Computed values

When SiBr3Cl adsorbed on Si-terminated NbSi2(10-12) is calculated with optB88-vdW//rev-vdW-DF2 (remark: the same calculation in rev-vdW-DF2 missed its lab check), the ΔE_ads (negative for stable adsorption) is -0.62 eV and the ΔE_form (ref. HCl(g), SiH4(g), HBr(g), H2(g)) is -3.74 eV.

When fluorine adatom on fluorine-precovered iridium (211) (14.6 × 10¹⁴ preadsorbed atoms/cm²) (in-plane cell area 1.09 nm²) is calculated with optB88-vdW//rev-vdW-DF2 (remark: the same calculation in rev-vdW-DF2 missed its lab check on clean surfaces; the layer rearranges into a higher form than its reference, and a lower one may exist; the layer has a lower arrangement that the search missed), the ΔE_ads (negative for stable adsorption) is -2.76 eV and the change in adsorption energy relative to the clean surface (positive = weaker binding) is 1.46 eV.

When SiH3F adsorbed on Mo(321) is calculated with r²SCAN+rVV10//rev-vdW-DF2 (remark: the same calculation in rev-vdW-DF2 missed its lab check; some starts fell apart, so it may be short-lived), the ΔE_ads (negative for stable adsorption) is -2.69 eV and the formation energy (gas-phase references: HF, SiH4, H2) is -3.84 eV.

We ran rev-vdW-DF2//r²SCAN+rVV10 on HfI4 on 1 ML OH-capped 4H-SiC(0001) (one OH atop each top Si) (molecularly adsorbed at 1.02 per nm²) (remark: not checked against measurements; an idealized termination) and found that its binding energy to the surface (negative if bound) is -0.49 eV.

We ran HSE06-D3//r²SCAN+rVV10 on acetic acid adsorbed on hydroxylated bixbyite In2O3(111), with 3.4 bridging OH per nm² (molecularly adsorbed at 0.56 per nm²) (remark: not checked against measurements; at best metastable, as a reacted form is lower in r2SCAN+rVV10) and found that its binding energy to the surface (negative if bound) is -1.07 eV.

When Al(CH3)I2 adsorbed on the Al-terminated θ-CuAl2(001) surface is calculated with rev-vdW-DF2 (remark: this method missed its lab check), the ΔE_ads (negative for stable adsorption) is -1.94 eV and the reaction energy to form it from solid aluminum and gaseous CH4, HI and H2 is -3.24 eV.

When AlMe3 adsorbed on Ge(111) with one H on each top Ge atom (molecularly adsorbed at 0.80 per nm²) is calculated with rev-vdW-DF2//r²SCAN+rVV10 (remark: not checked against measurements; counts from the monomer, though the vapour can be largely dimers), the binding energy to the surface (negative if bound) is -0.43 eV.

When Hf(NEt2)4 adsorbed on dried amorphous SiO2, with strained, exposed Si and 1.4 free OH per nm² (molecularly adsorbed at 0.34 per nm²) is calculated with rev-vdW-DF2//r²SCAN+rVV10 (remark: the same calculation in r2SCAN+rVV10 missed its lab check; one small patch, and a learned potential made the glass; the surface is metastable, as it has a lower form; at best metastable, as a reacted form is lower in r2SCAN+rVV10), the binding energy to the surface (negative if bound) is -1.33 eV.

We ran RPBE//rev-vdW-DF2 on cyclo[CH2CH2CH2CH2CH2] adsorbed on Mo/N-terminated β-Mo2N(001) (remark: the same calculation in rev-vdW-DF2 missed its lab check) and found that its ΔE_ads (negative for stable adsorption) is 0.33 eV and its formation energy w.r.t. CH4(g) + H2(g) is 4.43 eV.

We ran r²SCAN+rVV10 on hexafluoroacetylacetone (enol) adsorbed on bare C54-TiSi2(001) (coverage 0.64 per nm², intact) (remark: not checked against measurements; the thin slab distorts; the surface is metastable, as it has a lower form) and found that its binding energy to the surface (negative if bound) is -3.35 eV.

When TaBr5 adsorbed on the hydroxylated (0001) surface of α-Al2O3, with 15.3 bridging OH groups per nm² (molecularly adsorbed at 0.73 per nm²) is calculated with rev-vdW-DF2//r²SCAN+rVV10 (remark: not checked against measurements; at best metastable, as a reacted form is lower in r2SCAN+rVV10; a bond of the surface opens), the binding energy to the surface (negative if bound) is -1.04 eV.

When SiH3N(CH3)2 adsorbed on Si-terminated tetragonal WSi2(112) is calculated with optB88-vdW//rev-vdW-DF2 (remark: the same calculation in rev-vdW-DF2 missed its lab check), the ΔE_ads (negative for stable adsorption) is -1.33 eV and the ΔE_form (ref. CH4(g), NH3(g), SiH4(g), H2(g)) is 0.24 eV.

When ZrCl4 adsorbed on hydroxylated hexagonal La2O3(0001), with 10.0 OH per nm² (coverage 0.83 per nm², intact) is calculated with r²SCAN+rVV10 (remark: not checked against measurements; one of several forms of this termination; the surface is metastable, as it has a lower form; a bond of the surface opens), the binding energy to the surface (negative if bound) is -3.88 eV.

We ran rev-vdW-DF2 on SiH4 adsorbed on bare Au(111) (coverage 0.86 per nm², intact) (remark: the same calculation in r2SCAN+rVV10 missed its lab check; the real surface's reconstruction is left out) and found that its binding energy to the surface (negative if bound) is -0.24 eV.

We ran optB88-vdW//rev-vdW-DF2 on BH2N(C(CH3)(NCH(CH3)2))(CH(CH3)2) in the adsorbed state on (111)-oriented copper (remark: the same calculation in rev-vdW-DF2 missed its lab check) and found that its ΔE_ads (negative for stable adsorption) is -1.14 eV and its ΔE_form (ref. BH3(g), NH3(g), CH4(g), H2(g)) is 4.05 eV.

We ran RPA+rSE@PBEsol//r²SCAN+rVV10 on MoOCl4 adsorbed on fluorinated monoclinic HfO2(-111), with 18.3 F per nm² (coverage 0.76 per nm², intact) (remark: not checked against measurements; the surface is metastable, as it has a lower form) and found that its binding energy to the surface (negative if bound) is -0.76 eV.

We ran optB88-vdW//rev-vdW-DF2 on Al(CH3CH(CH2)CH3)Cl2 adsorbate on RhAl(110) with mixed Al/Rh termination (remark: the same calculation in rev-vdW-DF2 missed its lab check) and found that its ΔE_ads (negative for stable adsorption) is -2.09 eV and its reaction energy to form it from solid aluminum and gaseous CH4, HCl and H2 is -1.96 eV.

When SiMe3(NEt2) adsorbed on bare α-MoO3(010) (molecularly adsorbed at 0.77 per nm²) is calculated with rev-vdW-DF2//r²SCAN+rVV10 (remark: not checked against measurements; the gap nearly closes, so it's sensitive to the cell and method; at best metastable, as a reacted form is lower in r2SCAN+rVV10), the binding energy to the surface (negative if bound) is -0.92 eV.

We ran HSE06-D3//r²SCAN+rVV10 on MoCl5/fluorinated m-ZrO2(-111) (18.0 F nm⁻²) (molecularly adsorbed at 0.75 per nm²) (remark: not checked against measurements; the surface is metastable, as it has a lower form; a bond of the surface opens) and found that its binding energy to the surface (negative if bound) is -0.98 eV.

When AlCl3 adsorbed on chlorinated rutile TiO2(110), with 2.6 terminal Cl and 2.6 bridging Cl per nm² (coverage 0.87 per nm², intact) is calculated with RPBE-D3//r²SCAN+rVV10 (remark: not checked against measurements; depends on the slab's thickness; counts from the monomer, though the vapour can be largely dimers), the binding energy to the surface (negative if bound) is -1.37 eV.

When AlMe3 adsorbed on a free monolayer of h-BN (molecularly adsorbed at 0.74 per nm²) is calculated with ωB97M-V//r²SCAN+rVV10 (remark: not checked against measurements; counts from the monomer, though the vapour can be largely dimers), the binding energy to the surface (negative if bound) is -0.68 eV.

We ran rev-vdW-DF2 on MoOCl4 adsorbed on Ru(0001), with a quarter layer of O in hcp hollows (2×2) (coverage 0.99 per nm², intact) (remark: not checked against measurements; at best metastable, as a reacted form is lower in r2SCAN+rVV10) and found that its binding energy to the surface (negative if bound) is -3.04 eV.

We ran rev-vdW-DF2//r²SCAN+rVV10 on C2H6 adsorbate on a free graphene layer (molecularly adsorbed at 0.77 per nm²) and found that its binding energy to the surface (negative if bound) is -0.20 eV.

We ran rev-vdW-DF2 on H2 adsorbed on Al/Sc-terminated Al3Sc(111) precovered with 10.3 H per nm² (1.16 nm² cell) (remark: this method missed its lab check on clean surfaces) and found that its ΔE_ads (negative for stable adsorption) is -0.13 eV and its change in adsorption energy relative to the clean surface (positive = weaker binding) is 0.15 eV.